Computed values

Compound; Space group; Case; Method; Volume per atom [Å^3/atom]
CoPd2Al3; P4/mmm, tetragonal; -; MACE-MPA-0 (machine-learned potential); 13
rock-salt indium monoselenide; Fm-3m, cubic; -; PET-OMAD-S (machine-learned potential); 25
LuScZnIn; I4/mmm; -3% biaxial strain in the (110) plane; r2SCAN+SOC; 21
AgHg2InSe2S2; Cm, monoclinic; -; optB88-vdW; 28